Relaxed structures from a DFT study of Al on Zn's site in ZnTe (F-43m)

They can include metastable forms, forms that only their symmetry keeps from distorting, and reference structures, such as a clean host or a free molecule. Many lattices were held, and may come from another functional. Learned potentials proposed many of the starting structures, and made any amorphous part.

A supercell with the defect (1 Al, 32 Te and 31 Zn atoms, charge +1), relaxed in HSE06:
64
Lattice="0 0 12.2279 0 12.2279 0 -12.2279 0 0" pbc="T T T"
Zn -6.117 0.001 -0.001
Al -0.001 0 -0.001
Zn -3.08 3.079 0.033
Zn -6.117 6.116 0
Zn -0.001 6.116 -0.001
Zn -9.153 9.153 0.035
Te -10.705 1.517 1.522
Te -4.594 1.528 1.529
Te -7.646 4.578 1.529
Te -1.528 4.593 1.529
Te -10.696 7.63 1.532
Te -4.579 7.645 1.529
Te -7.631 10.695 1.532
Te -1.517 10.705 1.522
Zn -3.078 0.037 3.075
Zn -6.118 3.063 3.061
Zn -0.038 3.077 3.075
Zn -9.166 6.111 3.063
Zn -3.064 6.118 3.061
Zn -12.193 9.153 3.075
Zn -6.111 9.165 3.063
Zn -9.153 12.192 3.075
Te -7.647 1.527 4.581
Te -1.528 1.528 4.596
Te -10.699 4.578 4.582
Te -4.586 4.585 4.587
Te -7.64 7.639 4.588
Te -1.527 7.646 4.581
Te -10.696 10.695 4.597
Te -4.579 10.698 4.582
Zn -6.117 0 6.111
Zn -0.001 0.001 6.111
Zn -9.168 3.063 6.11
Zn -3.065 3.065 6.114
Zn -6.116 6.115 6.112
Zn -0.001 6.117 6.111
Zn -9.166 9.165 6.117
Zn -3.064 9.167 6.11
Te -10.699 1.527 7.635
Te -4.581 1.528 7.647
Te -7.642 4.585 7.642
Te -1.529 4.581 7.647
Te -10.699 7.645 7.649
Te -4.586 7.641 7.642
Te -7.646 10.698 7.649
Te -1.528 10.698 7.635
Zn -12.195 3.079 9.148
Zn -3.08 12.194 9.148
Zn -9.153 0.037 9.15
Zn -6.114 3.065 9.163
Zn -9.168 6.118 9.164
Zn -3.065 6.113 9.163
Zn -6.118 9.167 9.164
Zn -0.038 9.152 9.15
Te -7.632 1.528 10.7
Te -1.52 1.519 10.708
Te -10.699 4.593 10.7
Te -4.581 4.581 10.699
Te -7.647 7.646 10.701
Te -1.528 7.631 10.7
Te -10.705 10.705 10.711
Te -4.593 10.698 10.7
Zn -9.153 3.077 12.19
Zn -3.078 9.153 12.19

A supercell with the defect (1 Al, 32 Te and 31 Zn atoms, charge +1), relaxed in PBEsol:
64
Lattice="0 0 12.2279 0 12.2279 0 -12.2279 0 0" pbc="T T T"
Al -0.001 0.001 0
Zn -3.085 3.084 0.033
Zn -6.118 6.117 0
Zn -9.149 9.149 0.036
Te -10.689 1.532 1.54
Te -4.594 1.528 1.53
Te -7.643 4.58 1.531
Te -1.529 4.594 1.53
Te -10.694 7.628 1.534
Te -4.58 7.642 1.531
Te -7.628 10.694 1.534
Te -1.532 10.688 1.539
Zn -3.083 0.039 3.079
Zn -6.118 3.064 3.061
Zn -0.039 3.082 3.079
Zn -9.165 6.111 3.063
Zn -3.065 6.118 3.061
Zn -12.192 9.149 3.079
Zn -6.111 9.164 3.063
Zn -9.149 12.191 3.079
Te -7.644 1.527 4.584
Te -1.528 1.528 4.598
Te -10.697 4.58 4.585
Te -4.586 4.586 4.587
Te -7.639 7.638 4.589
Te -1.528 7.643 4.584
Te -10.694 10.694 4.6
Te -4.58 10.697 4.585
Zn -6.118 0 6.11
Zn -0.002 0.001 6.11
Zn -9.168 3.064 6.11
Zn -3.067 3.066 6.113
Zn -6.116 6.115 6.112
Zn 0 6.117 6.11
Zn -9.165 9.164 6.117
Zn -3.065 9.167 6.11
Te -10.698 1.528 7.634
Te -4.584 1.529 7.644
Te -7.641 4.585 7.642
Te -1.53 4.584 7.644
Te -10.697 7.642 7.648
Te -4.586 7.64 7.642
Te -7.643 10.697 7.648
Te -1.529 10.697 7.634
Zn -9.149 0.039 9.146
Zn -12.195 3.084 9.143
Zn -0.039 9.149 9.146
Zn -3.085 12.195 9.143
Zn -6.115 3.066 9.161
Zn -9.168 6.118 9.163
Zn -3.067 6.114 9.161
Zn -6.118 9.167 9.163
Te -7.63 1.528 10.7
Te -1.535 1.535 10.693
Te -10.698 4.594 10.7
Te -4.584 4.584 10.698
Te -7.644 7.643 10.7
Te -1.528 7.63 10.7
Te -10.689 10.688 10.696
Te -4.594 10.697 10.699
Zn -6.118 0.001 12.226
Zn -9.149 3.082 12.189
Zn -0.002 6.117 12.226
Zn -3.082 9.149 12.189

A supercell with the defect (1 Al, 32 Te and 31 Zn atoms, charge +1), relaxed in RPBE:
64
Lattice="0 0 12.2279 0 12.2279 0 -12.2279 0 0" pbc="T T T"
Al -0.001 0.001 -0.001
Zn -3.08 3.08 0.032
Zn -6.118 6.117 0
Zn -9.154 9.154 0.035
Te -10.7 1.521 1.528
Te -4.594 1.527 1.529
Te -7.645 4.578 1.53
Te -1.528 4.593 1.529
Te -10.695 7.628 1.533
Te -4.578 7.645 1.53
Te -7.629 10.695 1.533
Te -1.522 10.7 1.528
Zn -3.078 0.038 3.074
Zn -6.119 3.064 3.06
Zn -0.038 3.077 3.074
Zn -9.165 6.11 3.063
Zn -3.064 6.118 3.06
Zn -12.193 9.154 3.074
Zn -6.11 9.165 3.063
Zn -9.154 12.192 3.074
Te -7.646 1.526 4.582
Te -1.528 1.527 4.598
Te -10.698 4.578 4.583
Te -4.586 4.585 4.587
Te -7.639 7.639 4.589
Te -1.527 7.646 4.582
Te -10.695 10.695 4.599
Te -4.578 10.698 4.583
Zn -6.118 0 6.11
Zn -0.002 0.001 6.111
Zn -9.168 3.063 6.11
Zn -3.066 3.065 6.114
Zn -6.116 6.115 6.112
Zn 0 6.117 6.11
Zn -9.165 9.165 6.118
Zn -3.064 9.167 6.109
Te -10.699 1.527 7.634
Te -4.582 1.529 7.646
Te -7.641 4.585 7.642
Te -1.529 4.582 7.646
Te -10.698 7.645 7.65
Te -4.586 7.641 7.642
Te -7.645 10.698 7.65
Te -1.528 10.698 7.634
Zn -12.196 3.079 9.148
Zn -3.08 12.196 9.148
Zn -9.154 0.038 9.15
Zn -6.114 3.065 9.162
Zn -9.168 6.118 9.164
Zn -3.066 6.114 9.162
Zn -6.119 9.167 9.164
Zn -0.038 9.154 9.151
Te -7.63 1.527 10.7
Te -1.524 1.524 10.704
Te -10.699 4.593 10.7
Te -4.582 4.582 10.699
Te -7.646 7.645 10.701
Te -1.528 7.63 10.7
Te -10.7 10.7 10.707
Te -4.594 10.698 10.7
Zn -6.118 0.001 12.227
Zn -9.154 3.077 12.19
Zn -0.002 6.117 12.227
Zn -3.078 9.154 12.19
